First-principles data

Calculations on a C atom (bonded to 3 C; 3.0 Å above the adsorbate-free surface's top heavy atom) of intact adsorbed Mg(EtCp)2 on hydroxylated α-Al2O3(0001) (15.3 bridging OH/nm²) (θ = 0.73 nm⁻²) with r²SCAN on r²SCAN+rVV10 geometries (remark: partly dissociated, with a bond stretched by over 18%) yield a Q_Bader of C (ground state) of -0.11 e, a final-state partial charge on C from Bader analysis, including the charge of the core hole of -1.22 e and a number of electrons gained by the adsorbate on core-hole formation from Bader analysis, which overestimates the charge transfer of 0.12.